First-principles data

We ran binary-encounter-Bethe (BEB) theory on Hartree-Fock orbitals with an ωB97M-V threshold on gaseous ZrF4(thf) (name: tetrafluoro(tetrahydrofuran)zirconium) (remark: not checked against measurements; Hartree-Fock's electronic state may differ from DFT's) and found that its Maxwell-averaged electron ionisation rate coefficient ⟨σv⟩ at T_e = 2 eV is 8.4e-17 m³/s, its Maxwell-averaged electron ionisation rate coefficient ⟨σv⟩ at T_e = 3 eV is 1.1e-15 m³/s, its Maxwell-averaged electron ionisation rate coefficient ⟨σv⟩ at T_e = 5 eV is 1.1e-14 m³/s and its Maxwell-averaged electron ionisation rate coefficient ⟨σv⟩ at T_e = 10 eV is 7.8e-14 m³/s.
We ran rev-vdW-DF2//r2SCAN+rVV10 on the reaction O-H* + HfCl4 → O-HfCl3* + HCl at a full inhibitor layer of trimethoxy(propyl)silane (bound by Si(nPr)(OMe)3 + H* → SiC5H13O2* + CH4O; 2.0 per nm²), less one molecule per cell, on a-TiO2 with an OH site density of 4.1 sites/nm² (1.46 nm² cell) (remark: not checked against measurements; an unconfirmed saddle; one patch of a glass that a learned potential made) and found that its transition-state energy relative to the separated reactants is -0.91 eV, its activation barrier from the adsorbed state is 0.60 eV and its shift of the transition-state energy by the inhibitor, inhibited less uninhibited surface, each at its best site is 0.27 eV.
We ran scalar-relativistic r2SCAN on a two-atom system of uncharged Fe and Hg in free space (lowest electronic state found, spin-unrestricted) and found that its net number of unpaired spins at a separation of 0.9 Å is 0.00, its net number of unpaired spins at a separation of 1.1 Å is 4, its net number of unpaired spins at a separation of 1.2 Å is 4, its net number of unpaired spins at a separation of 1.3 Å is 4, its net number of unpaired spins at a separation of 1.4 Å is 2 and its net number of unpaired spins at a separation of 1.6 Å is 4.
When the reaction [C6H5N]H* + Hf(NMe2)4 → [C6H5N]Hf(NMe2)3* + HNMe2 (Hf(NMe2)4 = tetrakis(dimethylamido)hafnium) at a full inhibitor layer of aniline (bound by aniline → C6H6N* + H*; 4.5 per nm²), less one molecule per cell, on bare C54-TiSi2(001) (1.57 nm² cell) is calculated with rev-vdW-DF2//r2SCAN+rVV10 (remark: not checked against measurements; the slab has a lower form), the activation barrier from the adsorbed state is 1.64 eV.
We ran B3LYP-D4/C-PCM on the fourth intermediate in the aqueous cleavage of the Si-O bond of SiF3-OSiH3 (a cluster model of SiO2) by water (helped by NH3) (3 further explicit waters, etchant at 1 mol/L, associative path; at this point: adduct) and found that its Si(central)–O(leaving) bond length is 2.013 Å.
When the Co interstitial in zinc blende silicon carbide is calculated with HSE (remark: a lower state may be missing; a charge may not be stable; this method missed its lab check), the highest stable charge state is 2 e.
We ran r2SCAN+rVV10//rev-vdW-DF2 on the elementary step CHNH* + * → CH* + NH* on Mo(110) (remark: not checked against measurements) and found that its ΔE_rxn (species adsorbed separately) is -1.21 eV.
We ran ωB97M-V//ωB97X-D3(BJ) on the gas-phase dissociative electron attachment e⁻ + YOBr → YO + Br⁻ (remark: not checked against measurements) and found that its thermodynamic threshold (T = 0 K) is 0.89 eV.